crystal & symmetry & case & theory & workfunction [eV] \\
\hline
BeScSi & P63/mmc & (10-11) slab & r²SCAN+rVV10 & 3.7 \\
Ir3Si2 & R-3c & (01-12) surface & r2SCAN & 5.1 \\
RhIrP & F-43m & (100) surface & r2SCAN & 5.0 \\
FeRu2Si & Fm-3m & (110) slab & r2SCAN & 4.7 \\
Pt6SbAsTe2 & P21/m & (001) surface & r²SCAN+D4 & 4.5 \\
half-Heusler yttrium palladium bismuthide & - & (100) slab & r2SCAN & 3.5 \\
AsLu2Te & P63/mmc & (10-12) slab & r²SCAN+rVV10 & 3.4 \\
B2NiTa & C2/m & (100) slab, spin-unpolarized & PBEsol & 4.5 \\
Sc2Al5Si & P4/mmm & (111) surface & r²SCAN+rVV10 & 4.1 \\
Au3NV2 & P-3m1 & (0001) slab & r2SCAN & 5.2 \\
OPbRa3 & R-3 & (01-12) slab & r2SCAN & 2.3 \\
CdOZr3 & Pm-3m & (110) slab & r2SCAN & 3.5 \\